First-principles data

Calculations on the gas-phase dissociative electron attachment e⁻ + GeF4(PMe3) → GeF3(PMe3) + F⁻ with ωB97M-V//ωB97X-D3(BJ) (remark: not checked against measurements) yield a thermochemical threshold energy at 0 K of 1.83 eV. Calculations on the gas-phase dissociative ionization e⁻ + Hf(NMe2)3(OH) → Hf(NMe2)2(OH) + NMe2⁺ + 2 e⁻ with PBE0-D3(BJ)//ωB97X-D3(BJ) (remark: not checked against measurements; a ground state's spin is unsure; the ion is taken intact, though it has a lower isomer) yield a thermochemical threshold energy at 0 K of 12.60 eV. Calculations on the gas-phase ion-pair formation e⁻ + EtCHO → CH3CHCHO⁺ + H⁻ + e⁻ (parent molecule: propanal) with CCSD(T)//ωB97X-D3(BJ) (remark: not checked against measurements) yield a thermochemical threshold energy at 0 K of 11.81 eV. Calculations on the gas-phase dissociative electron attachment e⁻ + Ni(EtCp)(OH) → Ni(EtCp)⁻ + OH with r2SCAN-D4//ωB97X-D3(BJ) (remark: not checked against measurements; a ground state's spin is unsure) yield a thermochemical threshold energy at 0 K of 3.54 eV. Calculations on the gas-phase dissociative ionization e⁻ + InBr2I → InBr2⁺ + I + 2 e⁻ with PBE0-D3(BJ)//ωB97X-D3(BJ) (remark: not checked against measurements) yield a thermochemical threshold energy at 0 K of 10.40 eV. Calculations on the gas-phase dissociative electron attachment e⁻ + SiMe2(NCO) → SiMe(NCO) + CH3⁻ with B2GP-PLYP-D3(BJ)//ωB97X-D3(BJ) (remark: not checked against measurements) yield a thermochemical threshold energy at 0 K of 2.47 eV. With B2GP-PLYP-D3(BJ)//ωB97X-D3(BJ), we obtain for the gas-phase dissociative ionization e⁻ + SiMe(NC4H8) → SiMe⁺ + NC4H8 + 2 e⁻ (ligand: pyrrolidino) (remark: not checked against measurements) a thermochemical threshold energy at 0 K of 10.95 eV. Calculations on the gas-phase dissociative electron attachment e⁻ + PCl2(OEt) → PCl(OEt)⁻ + Cl with CCSD(T)//ωB97X-D3(BJ) (remark: not checked against measurements) yield a thermochemical threshold energy at 0 K of 2.42 eV. Calculations on the gas-phase DEA reaction AlBrI + e⁻ → AlBr⁻ + I with B2GP-PLYP-D3(BJ)//ωB97X-D3(BJ) (remark: not checked against measurements) yield a thermochemical threshold energy at 0 K of 1.42 eV. With PBE0-D3(BJ)//ωB97X-D3(BJ), we obtain for the appearance of Cl⁺ from gaseous CCl$_2$ under electron impact (co-products: CCl + 2 e⁻) a thermochemical threshold energy at 0 K of 16.33 eV. Calculations on the gas-phase dissociative ionization e⁻ + GaMe3(NCMe) → GaMe3⁺ + MeCN + 2 e⁻ (NCMe: acetonitrile) with r2SCAN-D4//ωB97X-D3(BJ) (remark: not checked against measurements) yield a thermochemical threshold energy at 0 K of 8.82 eV. With r2SCAN-D4//ωB97X-D3(BJ), we obtain for the gas-phase ion-pair formation e⁻ + Rh(hfac)(C2H4) → Rh(C2H4)⁺ + hfac⁻ + e⁻ (hfac: hexafluoroacetylacetonato) (remark: not checked against measurements) a thermochemical threshold energy at 0 K of 7.11 eV. With PBE0-D3(BJ)//ωB97X-D3(BJ), we obtain for the reaction As(NH$_2$)$_2$(g) + e⁻ → As(NH$_2$)⁺(g) + NH$_2$⁻(g) + e⁻ (remark: not checked against measurements) a thermochemical threshold energy at 0 K of 9.81 eV. Calculations on the gas-phase ion-pair formation e⁻ + nacnac → CH3NC(CH3)CHC(CH3)NCH2⁺ + H⁻ + e⁻ (parent molecule: the neutral radical of the N,N'-dimethyl-2,4-pentanediiminato ligand) with ωB97M-V//ωB97X-D3(BJ) (remark: not checked against measurements) yield a thermochemical threshold energy at 0 K of 8.73 eV. Calculations on the gas-phase ion-pair dissociation e⁻ + SiClI$_3$ → SiI$_3$⁺ + Cl⁻ + e⁻ with PBE0-D3(BJ)//ωB97X-D3(BJ) (remark: not checked against measurements) yield a thermochemical threshold energy at 0 K of 7.95 eV. Calculations on the gas-phase dissociative electron attachment e⁻ + GeCl4(NHMe2) → GeCl4⁻ + HNMe2 with r2SCAN-D4//ωB97X-D3(BJ) (remark: not checked against measurements) yield a thermochemical threshold energy at 0 K of -1.72 eV. With r2SCAN-D4//ωB97X-D3(BJ), we obtain for the fragmentation of an isolated RuH$_2$(PF$_3$)$_3$ molecule into RuH$_2$(PF$_3$)$_2$⁻ and PF$_3$ upon electron attachment (remark: not checked against measurements) a thermochemical threshold energy at 0 K of -0.16 eV. With PBE0-D3(BJ)//ωB97X-D3(BJ), we obtain for the gas-phase dissociative electron attachment e⁻ + AuCl(CNMe) → AuCl⁻ + CNMe (CNMe: methyl isocyanide) (remark: not checked against measurements) a thermochemical threshold energy at 0 K of 0.83 eV. With PBE0-D3(BJ)//ωB97X-D3(BJ), we obtain for the gas-phase dissociative ionization e⁻ + Ru(PMe3) → Ru + PMe3⁺ + 2 e⁻ (remark: not checked against measurements; an atom's spin-orbit lowering may be too small) a thermochemical threshold energy at 0 K of 9.05 eV. With r2SCAN-D4//ωB97X-D3(BJ), we obtain for the gas-phase dissociative electron attachment e⁻ + TaCl4(OPh) → TaCl3(OPh)⁻ + Cl (remark: not checked against measurements) a thermochemical threshold energy at 0 K of 2.39 eV. With PBE0-D3(BJ)//ωB97X-D3(BJ), we obtain for the gas-phase ion-pair dissociation e⁻ + VOBr$_2$ → VOBr⁺ + Br⁻ + e⁻ (remark: not checked against measurements) a thermochemical threshold energy at 0 K of 8.82 eV. With ωB97M-V//ωB97X-D3(BJ), we obtain for the gas-phase DEA reaction InHCl$_2$ + e⁻ → InHCl⁻ + Cl (remark: not checked against measurements) a thermochemical threshold energy at 0 K of 1.76 eV. Calculations on the gas-phase ion-pair dissociation e⁻ + SiCl$_3$Br → SiCl$_2$Br⁺ + Cl⁻ + e⁻ with r2SCAN-D4//ωB97X-D3(BJ) (remark: not checked against measurements) yield a thermochemical threshold energy at 0 K of 8.78 eV. With ωB97M-V//ωB97X-D3(BJ), we obtain for the gas-phase dissociative electron attachment e⁻ + BH → B⁻ + H (remark: not checked against measurements) a thermochemical threshold energy at 0 K of 3.22 eV.